r²SCAN+rVV10 run on SiC in P63/mmc (remark: doubtful: it includes the strain energy of another functional's geometry) finished: E − E(R3m) = 840.1 meV/atom